DFT results

1. HfRh$_5$Ge [P4/mmm]: DFT-r2SCAN real permittivity ε′ at 633 nm -1.7, ε″(633 nm) 18